First-principles data

UBaLiSe<sub>3</sub> in P2<sub>1</sub>/m
functional: r2SCAN+rVV10
ΔE<sub>f</sub>: -1.82 eV/atom

MnYC<sub>2</sub> in Cmcm
functional: r²SCAN
ΔE<sub>f</sub>: -0.35 eV/atom

MoFe3Ni12 in P4/mmm
functional: r²SCAN
ΔE<sub>f</sub>: -0.08 eV/atom

Rh<sub>3</sub>NiSr<sub>2</sub> in R-3m
functional: r²SCAN
ΔE<sub>f</sub>: -0.22 eV/atom

InCoTlF<sub>6</sub> in C2/m
functional: r2SCAN+U
ΔE<sub>f</sub>: -2.47 eV/atom

Cu<sub>2</sub>Pr<sub>2</sub>O<sub>5</sub> in Pbam
functional: r²SCAN
ΔE<sub>f</sub>: -2.32 eV/atom

Sc<sub>2</sub>Si<sub>3</sub> in Fdd2
functional: r²SCAN
ΔE<sub>f</sub>: -0.61 eV/atom

MgPbK<sub>2</sub>O<sub>4</sub> in P2/m
functional: r²SCAN
ΔE<sub>f</sub>: -1.76 eV/atom